* P6/mmm BaAg5(0001) on Fm-3m CaSe(100): r²SCAN+rVV10 (remark: this method failed a lab check: work of separation) work of separation W_sep 0.725 J m⁻²
* orthorhombic ScGe(010) on orthorhombic ScSi(010), coincidence cell 3: r²SCAN+rVV10 work of separation W_sep 2.65 J m⁻², shortest distance across the interface 2.73 Å, Φ(ScGe) − Φ(ScSi) 0.149 eV
* tetragonal RuO2(100) on hexagonal Be(0001), coincidence cell 2: r²SCAN+rVV10 work of separation W_sep 5.68 J m⁻², shortest distance across the interface 1.50 Å, Φ(RuO2) − Φ(Be) 0.340 eV
* cubic KCl(110) on rhombohedral CsICl2(10-11): r²SCAN+rVV10 work of separation W_sep 0.263 J m⁻², shortest distance across the interface 2.61 Å, interface dipole -2.06 eV
* HfO2(011) [Pbca] on rhombohedral RbHoSe2(10-14): r²SCAN+rVV10 work of separation W_sep 1.27 J m⁻², shortest distance across the interface 2.18 Å, interface dipole 0.155 eV
* cubic PbF2(111) on orthorhombic TlI(010), coincidence cell 2: r²SCAN+rVV10 work of separation W_sep 0.317 J m⁻², shortest distance across the interface 2.97 Å, interface dipole 0.292 eV
* orthorhombic Ni2Si(001) on rhombohedral ZrCl2(0001): r²SCAN+rVV10 (remark: this method failed a lab check: work of separation) work of separation W_sep 0.387 J m⁻²
* cubic KH(100) on rhombohedral LaCuO2(01-12): r²SCAN+rVV10 work of separation W_sep 0.564 J m⁻², shortest distance across the interface 2.64 Å, interface dipole -1.19 eV
* orthorhombic YGe(001) on orthorhombic NiGe(001), coincidence cell 2: r²SCAN+rVV10 work of separation W_sep 1.96 J m⁻², shortest distance across the interface 2.36 Å, Φ(YGe) − Φ(NiGe) -1.33 eV
* cubic SrTiO3(100) on cubic RuS2(100): r²SCAN+rVV10 work of separation W_sep 1.01 J m⁻², shortest distance across the interface 2.58 Å, interface dipole 0.584 eV
* cubic Pt(110) on hexagonal NbSi2(10-10), coincidence cell 2: r²SCAN+rVV10 work of separation W_sep 6.21 J m⁻², shortest distance across the interface 2.41 Å, Φ(Pt) − Φ(NbSi2) 0.687 eV
* cubic ScS(100) on hexagonal Sr(0001), coincidence cell 2: r²SCAN+rVV10 work of separation W_sep 0.996 J m⁻², shortest distance across the interface 2.94 Å, Φ(ScS) − Φ(Sr) -0.000380 eV